formula & symmetry & system & method & result \\
\hline
alpha-PbAlO(BO$_3$) & - & (100)-oriented surface, outermost layer O (out of 3 O), subsurface B, 2 O (out of 3 O) and O & r²SCAN & outward displacement of the outermost O atoms relative to the slab centre -0.74 Å \\
C4 Nb3 Zr1 & R$\bar{3}$m, rhombohedral & (0001)-oriented surface, outermost layer half a plane of Zr, subsurface C & r²SCAN & outward displacement of the outermost Zr atoms relative to the slab centre -0.25 Å \\
Chevrel phase CaMo$_6$S$_8$ & - & (01$\bar{1}$2)-oriented surface, outermost layer half a plane of S, subsurface Mo & r²SCAN & outward displacement of the outermost S atoms relative to the slab centre 0.06 Å \\
In8 Mg1 & I4/mmm, tetragonal & (110)-oriented surface, outermost layer 3 In, subsurface MgIn$_2$ & r²SCAN & outward displacement of the outermost In atoms relative to the slab centre 0.06 Å \\
ZrCuSiAs-type LaZnAsO & P4/nmm & (101) surface, ending in La over ZnO & r²SCAN & outward displacement of the outermost La atoms relative to the slab centre -0.18 Å \\
ErNiGa & Pnma & (101) surface, ending in Er over ErNi & r²SCAN & outward displacement of the outermost Er atoms relative to the slab centre -0.17 Å \\
Au1 Sn2 Sr1 & Cmcm, orthorhombic & (131)-oriented surface, outermost layer Au, subsurface Sn & r²SCAN & outward displacement of the outermost Au atoms relative to the slab centre -0.53 Å \\
Al11 Cr4 & P$\bar{1}$, triclinic & (100)-oriented surface, outermost layer half a plane of Al, subsurface Al and 2 Al & r²SCAN & outward displacement of the outermost Al atoms relative to the slab centre -0.34 Å \\